Simulation summary

At the r2SCAN+U level, CaNiP2O7 (P-1) shows a calculated VBM–CBM gap of 4.21 eV.
According to hybrid DFT (HSE06), a configurationally random alloy of LaxSc1−xVO4 (x = 0.125) (I4_1/amd, tetragonal) has a calculated VBM–CBM gap of 4.14 eV.
At the hybrid DFT (HSE06) level, a configurationally random alloy of BaxRu1−xO (x = 0.938) (Fm-3m, cubic) shows a calculated VBM–CBM gap of 1.69 eV.
At the r2SCAN+rVV10 level, Ba6Au2Zn intermetallic (Fmmm, orthorhombic) shows a calculated VBM–CBM gap of 0.00 eV.
According to hybrid DFT (HSE06), a configurationally random alloy of HfSe0.333S2.667 (P2_1/m, monoclinic) has a calculated VBM–CBM gap of 1.91 eV.
According to hybrid DFT (HSE06), a configurationally random alloy of CuAlxRh1−xO2 (x = 0.733) (R-3m, rhombohedral) has a calculated VBM–CBM gap of 3.14 eV.
At the hybrid DFT (HSE06) level, a random alloy of Zn0.75Ni0.25Cr2O4 (Fd-3m) shows a calculated VBM–CBM gap of 3.90 eV.
According to hybrid DFT (HSE06), a configurationally random alloy of GaP1−xNx (x = 0.031) (F-43m, cubic) has a calculated VBM–CBM gap of 2.24 eV.
At the hybrid DFT (HSE06) level, a configurationally random alloy of LaYxPd1−xO3 (x = 0.75) (Pnma, orthorhombic) shows a calculated VBM–CBM gap of 1.64 eV.
According to hybrid DFT (HSE06), a configurationally random alloy of Ba4Nb0.75Ta1.25O9 (P6_3/m, hexagonal) has a calculated VBM–CBM gap of 5.37 eV.
At the hybrid DFT (HSE06) level, a random alloy of SrW0.1Mo0.9O4 (I41/a) shows a calculated VBM–CBM gap of 5.27 eV.
At the hybrid DFT (HSE06) level, a configurationally random alloy of Cu2Hg0.25Fe0.75SiS4 (Pmn2_1, orthorhombic) shows a calculated VBM–CBM gap of 2.41 eV.